Calculated properties

| Compound | Space group | System | Theory | Remark | cut-off frequency below which phonon modes account for 50% of the lattice heat conduction [THz] | Phonon mean free path at 50% cumulative thermal conductivity [nm] |
|---|---|---|---|---|---|---|
| cubic diamond (carbon) | - | substitutional Na dopant, charge state +1, 2 unpaired electrons, free-carrier scattering neglected, defect concentration 1 × 10²⁰ cm⁻³, T = 300 K, RTA | r2SCAN + T-matrix and Boltzmann transport | this method missed its lab check on dopants that give free carriers; leaves out scattering by the defect's spin or reorientation; rough, as its spin state depends on the k-points | 9.1 | 250 |
| zinc-blende Ge<sub>0.5</sub>Si<sub>0.5</sub> | - | Pt at the Ge position, BTE-RTA at 300 K, ordered configuration, neutral defect density 1 × 10^20 cm^-3 | r2SCAN + T-matrix and Boltzmann transport | this method missed its lab check; rough, as its electronic state depends on the k-points; the real, disordered material conducts heat much less well; rough, as an atom is too loosely held to be harmonic | 3.4 | 30 |
| cubic boron monoarsenide | - | H interstitial, charge state q = 0, spin S = 1/2, defect density 1×10²⁰ cm⁻³, relaxation time approximation at 300 K | PBEsol (partly with r2SCAN force constants) + T-matrix and Boltzmann transport | the same calculation in r2SCAN missed its lab check; leaves out scattering by the defect's spin or reorientation; from a small supercell, whose images affect the defect strongly; rough, as an atom is too loosely held to be harmonic | 4.3 | 230 |
| cubic aluminum monophosphide | - | Zr at the Al position, BTE-RTA, T = 300 K, q = +1, n<sub>def</sub> = 1e20 cm⁻³, carrier-phonon scattering not included | r2SCAN + T-matrix and Boltzmann transport | this method missed its lab check on dopants that give free carriers; the defect's scattering is probably a little low | 3.6 | 80 |
| 3C-carborundum | - | Ni at the Si position, charge state -1, 3 unpaired electrons, free-carrier scattering neglected, defect concentration 1 × 10²⁰ cm⁻³, T = 300 K, RTA | HSE06 (partly with r2SCAN force constants) + T-matrix and Boltzmann transport | the same calculation in r2SCAN missed its lab check on dopants that give free carriers; the defect's scattering is probably a little low; leaves out scattering by the defect's spin or reorientation; may not be converged in the phonon mesh; from a small supercell, whose images affect the defect strongly | 2.8 | 1100 |
| zinc-blende boron nitride | - | Zn interstitial, BTE-RTA, T = 300 K, q = +2, n<sub>def</sub> = 1e20 cm⁻³, carrier-phonon scattering not included | r2SCAN + T-matrix and Boltzmann transport | this method missed its lab check on dopants that give free carriers; the defect's scattering is probably a little low | 9.1 | 100 |
| wurtzite aluminium nitride | P6<sub>3</sub>mc | P at the N position, charge state +1, 1 unpaired electron, free-carrier scattering neglected, defect concentration 1 × 10²⁰ cm⁻³, T = 300 K, RTA | PBEsol (partly with r2SCAN force constants) + T-matrix and Boltzmann transport | the same calculation in r2SCAN missed its lab check on dopants that give free carriers; the defect's scattering is probably a little low; leaves out scattering by the defect's spin or reorientation; sensitive to a small gap between the defect's levels | 5.8 | 69 |
| bixbyite diindium trioxide | Ia-3 | Mg at the In position, In position of site symmetry C2, defect charge +1, defect density 1E20/cm³, 300 K, BTE-RTA, electron-phonon scattering not included | HSE06 (partly with r2SCAN force constants) + T-matrix and Boltzmann transport | the same calculation in r2SCAN missed its lab check on dopants that give free carriers; the defect's scattering is probably a little low | 1.4 | 120 |
| IGZO (ZnInGaO<sub>4</sub>) | R3m | B at the Ga position, ordered approximant, charge state q = +2, with B off-centering, 1 x 10^20 defects per cm³, RTA solution at T = 300 K, electron–phonon scattering not included | HSE06 (partly with r2SCAN force constants) + T-matrix and Boltzmann transport | the same calculation in r2SCAN missed its lab check on dopants that give free carriers; the defect's scattering is probably a little low; the real, disordered material conducts heat much less well | 1.3 | 200 |
| alpha-Ga2O3 | R-3c | B on Ga's site, neutral, B relaxed off the site, 1e20 defects/cm³, 300 K, relaxation-time approximation | r2SCAN + T-matrix and Boltzmann transport | this method missed its lab check; the change in the bonds probably reaches beyond the atoms calculated | 2.4 | 68 |
| zinc-blende indium monoarsenide | - | Sn at the As position, BTE-RTA, T = 300 K, q = -1, n<sub>def</sub> = 1e20 cm⁻³, carrier-phonon scattering not included | r2SCAN + T-matrix and Boltzmann transport | this method missed its lab check on dopants that give free carriers; the defect's scattering is probably a little low; the host's gap nearly or wholly closes in this functional | 0.97 | 360 |
| MgO | Fm-3m | Sr on Mg's site, neutral, 1e20 defects/cm³, 300 K, relaxation-time approximation | HSE06 (partly with r2SCAN force constants) + T-matrix and Boltzmann transport | the same calculation in r2SCAN missed its lab check | 6.1 | 27 |
| c-elemental silicon | - | substitutional Ru dopant, neutral defects, 1 × 10²⁰ cm⁻³, 300 K, RTA | r2SCAN + T-matrix and Boltzmann transport | this method missed its lab check | 1.7 | 1000 |
| zinc-blende gallium monoarsenide | - | Mg interstitial, BTE-RTA, T = 300 K, q = +2, n<sub>def</sub> = 1e20 cm⁻³, carrier-phonon scattering not included | HSE06 (partly with r2SCAN force constants) + T-matrix and Boltzmann transport | the same calculation in r2SCAN missed its lab check on dopants that give free carriers; the defect's scattering is probably a little low | 1.5 | 350 |
| α-Al2O3 | R-3c | Ge on Al's site, charge -1, no free-carrier scattering, 1e20 defects/cm³, 300 K, relaxation-time approximation | r2SCAN + T-matrix and Boltzmann transport | this method missed its lab check on dopants that give free carriers; the defect's scattering is probably a little low | 4.2 | 45 |
| beta-trisilicon tetranitride | - | C at the N position, 2c (on the threefold axis) N site, neutral, 1 unpaired electron, 1e20 defects/cm³, 300 K, relaxation-time approximation | PBEsol (partly with r2SCAN force constants) + T-matrix and Boltzmann transport | the same calculation in r2SCAN missed its lab check; leaves out scattering by the defect's spin or reorientation; this method makes the pure crystal's conductivity far too high | 4.5 | 220 |
| zinc-blende gallium(III) antimonide | F-43m | Ge at the Ga position, BTE-RTA, T = 300 K, q = +1, n<sub>def</sub> = 1e20 cm⁻³, carrier-phonon scattering not included | PBEsol (partly with r2SCAN force constants) + T-matrix and Boltzmann transport | the same calculation in r2SCAN missed its lab check on dopants that give free carriers; the defect's scattering is probably a little low; the change in the bonds probably reaches beyond the atoms calculated; the host's gap nearly or wholly closes in this functional | 1.1 | 440 |
| B3 aluminium antimonide | - | Si at the Sb position, BTE-RTA, T = 300 K, q = -1, n<sub>def</sub> = 1e20 cm⁻³, carrier-phonon scattering not included | PBEsol (partly with r2SCAN force constants) + T-matrix and Boltzmann transport | the same calculation in r2SCAN missed its lab check on dopants that give free carriers; the defect's scattering is probably a little low | 1.1 | 570 |
| baddeleyite-type hafnium(IV) oxide | - | Mo at the Hf position, BTE-RTA, T = 300 K, q = +2, n<sub>def</sub> = 1e20 cm⁻³, carrier-phonon scattering not included | r2SCAN + T-matrix and Boltzmann transport | this method missed its lab check on dopants that give free carriers; the defect's scattering is probably a little low; the host's anharmonic force constants fit less well than usual | 2.2 | 41 |
| rutile tin(IV) oxide | - | Ti at the Sn position, neutral defects, 1 × 10²⁰ cm⁻³, 300 K, RTA | r2SCAN + T-matrix and Boltzmann transport | this method missed its lab check | 2.9 | 79 |
| wurtzite zinc monoxide | - | Fe at the Zn position, charge state +1, 5 unpaired electrons, free-carrier scattering neglected, defect concentration 1 × 10²⁰ cm⁻³, T = 300 K, RTA | PBEsol (partly with r2SCAN force constants) + T-matrix and Boltzmann transport | the same calculation in r2SCAN missed its lab check on dopants that give free carriers; the defect's scattering is probably a little low; leaves out scattering by the defect's spin or reorientation | 2.0 | 140 |
| zinc-blende indium monophosphide | - | Mo at the In position, charge state +1, 2 unpaired electrons, free-carrier scattering neglected, defect concentration 1 × 10²⁰ cm⁻³, T = 300 K, RTA | HSE06 (partly with r2SCAN force constants) + T-matrix and Boltzmann transport | the same calculation in r2SCAN missed its lab check on dopants that give free carriers; the defect's scattering is probably a little low; leaves out scattering by the defect's spin or reorientation | 1.4 | 590 |
| diamond-cubic germanium | Fd-3m | C interstitial, charge state +1, 1 unpaired electron, free-carrier scattering neglected, defect concentration 1 × 10²⁰ cm⁻³, T = 300 K, RTA | HSE06 (partly with r2SCAN force constants) + T-matrix and Boltzmann transport | the same calculation in r2SCAN missed its lab check on dopants that give free carriers; leaves out scattering by the defect's spin or reorientation; rough, as its electronic state depends on the k-points | 0.98 | 900 |
| wurtzite gallium mononitride | - | P at the Ga position, BTE-RTA, T = 300 K, q = +2, n<sub>def</sub> = 1e20 cm⁻³, carrier-phonon scattering not included | PBEsol (partly with r2SCAN force constants) + T-matrix and Boltzmann transport | the same calculation in r2SCAN missed its lab check on dopants that give free carriers; the defect's scattering is probably a little low | 2.1 | 840 |
| zinc-blende boron monophosphide | - | W at the B position, charge state +1, 2 unpaired electrons, free-carrier scattering neglected, defect concentration 1 × 10²⁰ cm⁻³, T = 300 K, RTA | PBEsol (partly with r2SCAN force constants) + T-matrix and Boltzmann transport | the same calculation in r2SCAN missed its lab check on dopants that give free carriers; leaves out scattering by the defect's spin or reorientation; from a small supercell, whose images affect the defect strongly | 5.7 | 79 |